Computed values

intermediate species in Si–O bond rupture through attack of OH⁻ on Si(OSiH<sub>3</sub>)(OH)F-OSiH<sub>3</sub> (a molecular model of SiO<sub>2</sub>) in aqueous medium, 3 further explicit waters, etchant at 1 mol/L, associative path; at this point: adduct | ωB97M-V/SMD//B3LYP-D4 | Wiberg bond index of the Si–O bond to the leaving group: 0.65 | net atomic charge of the silicon centre from intrinsic atomic orbitals: 1.90 e | leaving O atom charge (IAO): -1.01 e